DFT results

With HSE06 on r2SCAN geometries, we obtain for a Zn atom (bonded to 5 O at 1.91 to 2.48 Å) in amorphous Ga-Zn oxide (Ga:Zn = 1:5) (defect-free, quenched sample 3) (remark: such values missed their lab check; a learned potential made the glass; the sign means little, as η is near 1) a C_Q (e²qQ/h) of ⁶⁷Zn of -23.2 MHz.